Computed values

With hybrid DFT (HSE06), we obtain for a Si dangling bond (backed by one Ge, one O and one Si) near the interface of HfO2/SiO2 on Si0.5Ge0.5(001) strained to Si (0.4 Å into the Si0.5Ge0.5 from interface 4, lower (001) face of Si0.5Ge0.5 against SiO2) (remark: one site in one model; one charge is only metastable; this method failed its lab check on Si and SiC) a (+1/0) charge transition level above the VBM of Si0.5Ge0.5 of -0.17 eV.
With DFT (r2SCAN), we obtain for an ordered alloy with Sb on 1 of 4 As sites in GaAs (F-43m) (neutral Ga4As3Sb cell of symmetry P-43m, in shear on (111) along [11-2], other stresses relaxed) a normal strain ε_n across the shear plane at γ = 1.4% of 0.0 %, a normal strain ε_n across the shear plane at γ = 3.5% of 0.0 %, a normal strain ε_n across the shear plane at γ = 7% of 0.0 %, a normal strain ε_n across the shear plane at γ = 10.5% of 0.1 %, a normal strain ε_n across the shear plane at γ = 14% of 0.2 % and a normal strain ε_n across the shear plane at γ = 17.5% of 0.2 %.
With RPBE ΔSCF on r²SCAN+rVV10 geometries, we obtain for a surface Co atom (bonded to 7 Si, and to 2 C of the adsorbate; 0.6 Å below the adsorbate-free surface's top heavy atom) beside intact adsorbed C2H2 on adsorbate-free (111) surface of CoSi2 with Si/Co/Si as its top three atomic layers (coverage = 0.91/nm2) (remark: its lab check passed, but had no case like this; its calibration, in a metal, may not carry over) a Co 2p3/2 binding energy (referenced to the Fermi level, calibrated to one measured line) of 778.56 eV.
With DFT (r2SCAN), we obtain for the Σ3 (111) symmetric tilt grain boundary about the [1-10] axis in CsCl-type NiAl, with an interstitial H (solute concentration per unit boundary area: 1.76 nm⁻²) (remark: not checked against measurements) a lowest segregation energy relative to the same kind of site in bulk NiAl (negative if bound) of -0.66 eV.
With DFT (r2SCAN), we obtain for an O atom (bonded to 3 In and 1 Ga; to 2 In and 1 Ga without the defect; 3.18 Å from the defect) at an O vacancy holding two H (charge 0; as two H on metals; the missing O was bonded to 1 In, 1 Ga and 2 Zn; nearest metals Ga at 1.8 Å, Zn at 1.8 Å, Zn at 2.5 Å, In at 2.9 Å and Zn at 3.5 Å) in amorphous In-Ga-Zn oxide (In:Ga:Zn = 1:3:6) (remark: such values missed their lab check; a learned potential made the glass; includes a lasting rearrangement of the glass) a nuclear quadrupole coupling constant C_Q of ¹⁷O of 1.48 MHz and an EFG tensor asymmetry of 0.07.
With transition-state theory on rev-vdW-DF2//r²SCAN+rVV10, we obtain for the reaction [C4H4N]* + HfCl4 → Cl* + [C4H4N]HfCl3 at a full inhibitor layer of pyrrole (bound by pyrrole + OH* → C4H4N* + H2O; 3.3 per nm²) on amorphous HfO2 with 6.7 OH per nm² (1.19 nm² cell, gas at 10 Pa) (remark: not checked against measurements; from a constrained structure, not a true saddle; in the adsorbed product the ligand only bridges to the surface; one patch of a glass that a learned potential made; other bonds change too; the products lie above the transition state; with estimated vibrations) a log10 of the site-normalized net reaction rate in s⁻¹ at 150 °C, with competing channels neglected of 2.0, a log10 of the site-normalized net reaction rate in s⁻¹ at 250 °C, with competing channels neglected of 1.4 and a log10 of the site-normalized net reaction rate in s⁻¹ at 350 °C, with competing channels neglected of 1.0.
With rev-vdW-DF2, we obtain for the reaction 6 AlH3(N(CH3)3)(g) + RhF6(g) → Rh(s) + 6 AlF(g) + 6 N(CH3)3(g) + 9 H2(g) (remark: this method missed its lab check, putting depositions too far uphill) an E_elec(products) − E_elec(reactants) of -6.85 eV, a reaction free energy at 200 °C with each gas at 1 bar of -16.42 eV, a reaction free energy at 300 °C with each gas at 1 bar of -18.28 eV and a reaction free energy at 400 °C with each gas at 1 bar of -20.14 eV.
With detailed balance with unit sticking on optB88-vdW//rev-vdW-DF2, we obtain for NH3 adsorbed on Ni/Si-terminated NiSi(111) (remark: the same calculation in rev-vdW-DF2 missed its lab check on binding energies) a log10 k_des (s⁻¹) at 200 °C of 4.6, a log10 k_des (s⁻¹) at 300 °C of 6.5 and a log10 k_des (s⁻¹) at 400 °C of 7.7.
With rev-vdW-DF2, we obtain for the band of the Al-O stretch of OH bonded to two Al (mixed with the motion of the slab's own bonds; 2 modes per cell) at the reacting site after the step O-H* + O-HfCl3* → (O)2HfCl2* + HCl (earlier: HfCl4 binds at O-H and loses Cl as HCl) on surface-hydroxylated α-Al2O3(0001) with bridge-bonded OH at an areal density of 15.3 nm⁻² (in-plane cell area of 1.4 nm²) (remark: not checked against measurements; the product may have lower forms; less sure, as it couples to atoms that were held) an IR intensity per cell with the field normal to the surface of 15 km/mol.
Calculations on the reaction RhF6* + AlCl3* → RhF5* + AlCl3F* on the Al/Rh-terminated RhAl(110) surface with RPBE//rev-vdW-DF2 (remark: this method puts whole depositions too far uphill) yield a reaction energy relative to isolated adsorbed species, without coadsorbate interactions of -3.69 eV.
With scalar-relativistic PBE0, we obtain for the oxygen–osmium neutral-atom pair in isolation (lowest electronic state found, relative to the separated-atom limit) (remark: not checked against measurements) an energy relative to the separated atoms at R = 0.2 Å of 9485.9 eV, an energy relative to the separated atoms at R = 0.25 Å of 5828.6 eV, an energy relative to the separated atoms at R = 0.3 Å of 3778.1 eV, an energy relative to the separated atoms at R = 0.35 Å of 2517.2 eV, an energy relative to the separated atoms at R = 0.4 Å of 1734.6 eV and an energy relative to the separated atoms at R = 0.45 Å of 1233.0 eV.
Calculations on gaseous SiHF2Br⁻ (doublet, anion of: bromodifluorosilane) with ωB97X-D3(BJ) yield an E_ZPE of 0.379 eV, a lowest harmonic frequency of 136 cm^-1 and a highest harmonic frequency ω_max of 2121 cm^-1.
Calculations on perovskite SrHfO3 with 1 Mg for Hf and 2 La for Sr in 8 formula units (lowest arrangement found, stress-free, space group P1, pseudocubic axes a ≤ b ≤ c, single domain at 0 K and fixed strain) with DFT (LDA) (remark: not checked against measurements) yield a dielectric constant along a between fields of ±1 MV/cm of 27.5, an induced polarization along the a axis at 1 MV/cm for the stiffer field polarity of 2.35 μC/cm², an energy storage density (ESD) at 1 MV/cm in the stiffer of the ±a directions of 1.17 J/cm³, an a-axis polarisation induced by a field of 1 MV/cm in the more polarisable sense of 2.35 μC/cm² and an energy storage density at 1 MV/cm along the a axis, in the softer sense of 1.18 J/cm³.
With PBEsol ΔSCF on HSE06 geometries, we obtain for an O atom (bonded to 1 H at 0.99 Å and 2 Si at 1.74 to 1.75 Å; bonded to the added H; 3.5 Å into the amorphous SiO2 from the interface) at interstitial H (charge +1; 4.3 Å into the amorphous SiO2 from the interface) in a stack of SiO2/Si(110) (remark: atoms' shifts narrowly missed their lab check; one small model of the interface) an O 1s core-level shift with respect to the mean binding energy in the interior of a-SiO2 without the defect of 3.49 eV, an initial-state O 1s CLS vs. the mean line of the defect-free a-SiO2 interior of 3.54 eV and a total minus initial-state O 1s BE shift, both measured from the mean line inside the amorphous SiO2 with the defect absent of -0.05 eV.
With r²SCAN+rVV10, we obtain for polar Pca2₁ ZrO2 containing Y on 6.25% of cation sites together with compensating O-site vacancies on 1.56% of O sites ((111) epitaxial film, biaxial strain of 0%, alloy modelled by one Zr30Y2O63 SQS, spatially uniform switching via a tetragonal structure) a mean anion displacement relative to the cations of 0.529 Å and an effective charge of an anion over its travel of -1.97 e.
With HSE06 (relaxed in HSE06), we obtain for interstitial F in amorphous In-Ga-Zn oxide (In:Ga:Zn = 5:1:6) (at a site where it rests at charge -1 as a fluoride ion, with F bonded to Zn at 1.95 Å, Zn at 2.05 Å, Zn at 2.12 Å, Fermi level at the conduction band minimum, against ½F2) (remark: a learned potential made the glass; not checked against measurements; one site in one model) a formation energy in charge state -1 of -3.18 eV.